DFT results

Task: estimate the r2SCAN meta-GGA result for ilmenite sodium antimonate.
Answer: elastic constant C15 5.2 GPa

Task: estimate the r2SCAN meta-GGA result for Hf6ZnBi2 (P-62m).
Answer: ωp 2.72 eV, root mean square (RMS) electron velocity on the Fermi surface 3.93 ×10⁵ m/s, bulk resistivity × electron mean free path 26.3 ×10⁻¹⁶ Ω m², minimum plasma energy ħω_p 1.72 eV, highest plasma frequency ωp in any direction 4.03 eV and ρλ product along the best axis 11.8 ×10⁻¹⁶ Ω m²

Task: estimate the r2SCAN meta-GGA result for Mg2AgZn6 (C2/m).
Answer: spectral width of the hyperbolic regime 0.00 eV and mean imaginary dielectric constant ε₂ due to interband transitions at wavelengths of 800 to 2500 nm 59

Q: What does r2SCAN meta-GGA give for SrLaScO4 (Cmc21)?
A: The splitting of the top two valence bands is 0.04 eV.

Q: What does r2SCAN meta-GGA give for Fr5HCl4 (Immm)?
A: The r2SCAN Eg w/o SOC is 3.10 eV.

Q: What does r2SCAN meta-GGA give for MgAu4 (I4/m)?
A: The absorption cross section per particle volume (C_abs/V) for a small sphere immersed in water, 400 to 700 nm is 28 μm²/μm³ and the absorption cross section per particle volume (C_abs/V) for a small sphere immersed in water, 700 to 1350 nm is 2.2 μm²/μm³.

Q: What does r2SCAN shifted to the HSE06 gap+SOC give for BiSiTe3 (P-31m)?
A: The calculated absorption onset relative to the band gap is 0.29 eV, the lowest photon energy with direct absorption coefficient α_dir ≥ 10 μm⁻¹ is 1.29 eV, the direct absorption coefficient at 589 nm is 50 per μm and the ideal PCE at 0.5 μm absorber thickness (direct transitions only) is 10.9 %.

Task: estimate the HSE06 hybrid DFT result for TlAsO3 (R-3).
Answer: calculated band gap 3.05 eV